okayamalite (B2Ca2O7Si), (1 0 0) surface, 3.5 Å thick | r2SCAN | calculated min. direct gap 4.827 eV
BaSb2Zn2(11-20) [P-3m1], 9.1 Å thick | r2SCAN | E_vac − E_CBM 2.7 eV
GdMn2Si2(1 0 0) [I4/mmm], 7.7 Å thick | PBEsol | work function φ 4.1 eV
body-centered cubic V(0 0 1), 8.9 Å thick | PBEsol | work function φ 3.9 eV [measured: V (bcc, Im-3m): work function 4.3 eV (photoelectric emission)]
Au7Ge2K4 [R-3m] | LDA | density of states N(E) averaged over approximately E_F ± 0.4 eV 0.249 states/eV per atom
CuAl2-type FeGe2, Co_Fe defect, 1/8 substitution | r2SCAN | density of states N(E) averaged over approximately E_F ± 0.4 eV 0.429 states/eV per atom | spin polarisation in the vicinity of the Fermi level -10.82 % | net spin magnetisation per cell 12.64 Bohr magnetons | maximum spin magnetic moment on a single atom 1.990 Bohr magnetons
15R-SiC [R3m], Cr substituting for Si (site 5 of 5), 1 in 35 | r2SCAN+rVV10 | net spin magnetisation per cell 2 Bohr magnetons | maximum spin magnetic moment on a single atom 1.820 Bohr magnetons
Al2C4Ta5W [P-3m1], W_Ta^{0} defect (site 3 of 3), 48 atoms per supercell | PBEsol | density of states N(E) averaged over approximately E_F ± 0.4 eV 0.329 states/eV per atom
Li2O [P42/mnm], (110) surface, 12.1 Å film | r2SCAN | E_surf 0.8 J/m2
AgBaF5 [P-1], V_F^{0} defect (site 3 of 5), 28 atoms per supercell | PBEsol (remark: doubtful: a label or description may not fit the structure that was computed) | maximum spin magnetic moment on a single atom 0.379 Bohr magnetons
Fe5Ni2PdPt2(1 1 0) [P4/mmm], 7.4 Å thick | EV93 | work function φ 4.2 eV
NiRh3(1 0 0) [I4/mmm], 7.4 Å thick | optPBE-vdW | density of states N(E) averaged over approximately E_F ± 0.2 eV 2.011 states/eV per atom | maximum spin magnetic moment on a single atom 0.000 Bohr magnetons
Ca3Ga5 [P21/m], V_Ca^{0} defect (next to 4 Ca and 11 Ga), Ga-rich limit, 32-atom supercell | PBEsol | ΔE_f 1.0 eV
Ca2Ir3Si [R-3m], V_Si^{0} defect, 24 atoms per supercell | TASK | density of states N(E) averaged over approximately E_F ± 0.4 eV 0.537 states/eV per atom
F6KMnRb(1 1 0) [F-43m], 11.8 Å thick | vdW-DF-C09 | maximum spin magnetic moment on a single atom 2.597 Bohr magnetons
RhIn2 [Fm-3m], (111) surface, 3.6 Å film | HISS | work function φ 4.2 eV